First-principles data

- c-elemental silicon, complex formed by an Au substitutional and a B substitutional (AuSi–BSi), charge 0, spin 1, about C1 symmetry, nucleus: Si with 4 Si at 2.35 to 2.36 Å, 6.82 Å from the atom with the most spin: DD-PBE0 on HSE06 geometries (remark: the ground state is unsure; the isotropic part lacks core polarization) A_iso(²⁹Si) -10.8 MHz, ²⁹Si dipolar hyperfine coupling T (A∥ = a_iso + 2T) -2.31 MHz
- beta-trisilicon tetranitride [No. 176], complex formed by a Ti substitutional on Si and interstitial H (Ti_Si–H_i), charge -2, spin 1/2, about Cs symmetry, nucleus: Si with 4 N at 1.67 to 1.82 Å and 1 H at 1.75 Å, 2.84 Å from the atom with the most spin, mean of 2 alike: DD-PBE0 on HSE06 geometries (remark: the isotropic part lacks core polarization) A_iso(²⁹Si) -11.1 MHz, ²⁹Si dipolar hyperfine coupling T (A∥ = a_iso + 2T) -0.89 MHz
- zinc-blende SiGe [F-43m], vacancy of Ge next to a vacancy of Si, an ordered alloy, charge -2, spin 1, about Cs symmetry, nucleus: Si with 4 Ge at 2.40 to 2.44 Å, 4.33 Å from the atom with the most spin, mean of 4 alike: PBEsol on HSE06 geometries (remark: not a gapped ground state in this method; the isotropic part lacks core polarization) A_iso(²⁹Si) -11.8 MHz, ²⁹Si dipolar hyperfine coupling T (A∥ = a_iso + 2T) -2.63 MHz
- 4H-SiC [P63mc], vacancy of C, 4H polytype, charge +1, spin 1/2, on the quasi-cubic site of C, about Cs symmetry, nucleus: Si with 3 C at 1.85 to 1.90 Å, with the most spin: DD-PBE0 on HSE06 geometries (remark: the isotropic part lacks core polarization) A_iso(²⁹Si) -149 MHz, ²⁹Si dipolar hyperfine coupling T (A∥ = a_iso + 2T) -20.7 MHz
- alpha-quartz silicon(IV) oxide, complex formed by a Sn substitutional on Si and interstitial H (Sn_Si–H_i), charge 0, spin 1/2, about C1 symmetry, nucleus: Si with 4 O at 1.59 to 1.62 Å, 3.3 Å from the atom with the most spin: HSE06 (remark: the isotropic part lacks core polarization) A_iso(²⁹Si) -9.70 MHz, ²⁹Si dipolar hyperfine coupling T (A∥ = a_iso + 2T) -1.52 MHz
- sinoite (disilicon dinitride oxide), complex formed by a F substitutional on O and a missing Si atom (FO–VSi), charge -2, spin 1/2, about C1 symmetry, nucleus: Si with 3 N at 1.63 to 1.79 Å and 1 O at 1.66 Å, 4.46 Å from the atom with the most spin: DD-PBE0 on HSE06 geometries (remark: the isotropic part lacks core polarization) A_iso(²⁹Si) -6.88 MHz, ²⁹Si dipolar hyperfine coupling T (A∥ = a_iso + 2T) -0.98 MHz